Simulation summary

When Ca2IrPt3 [R-3m] is calculated with optB88-vdW, the bulk modulus is 144 GPa. When ScPdGa [P-6m2] is calculated with PBEsol, the bulk modulus is 113 GPa. We ran PET-OMAD-S (machine-learned potential) on VZr2CN2 [Imm2] and found that its bulk modulus is 238 GPa. When WSiC2 [R3m] is calculated with PET-MAD-S 1.6 (machine-learned potential), the bulk modulus is 237 GPa. When MgAuIn [F-43m] is calculated with r2SCAN, the bulk modulus is 74 GPa. When Mg2Cd5Te7 [R3m] is calculated with MACE-MPA-0+D3(BJ) (machine-learned potential), the bulk modulus is 39 GPa. When Ca2Pt3Au3Al4 [Cmmm] is calculated with PET-OMAD-S (machine-learned potential), the bulk modulus is 120 GPa. We ran PET-OMat-S (machine-learned potential) on Ba4Pd2CuAuP4 [Imm2] and found that its bulk modulus is 60 GPa. When Rb2SrSnPbSe4 [Cm] is calculated with PBEsol, the bulk modulus is 21 GPa. We ran PET-OMat-S+D3(BJ) (machine-learned potential) on AsCl2Br [P1] and found that its bulk modulus is 6 GPa. We ran PBEsol on CrNi2Pd [P4/mmm] and found that its bulk modulus is 211 GPa. When CaInAlTe4 [P4/nbm] is calculated with PBEsol, the bulk modulus is 28 GPa.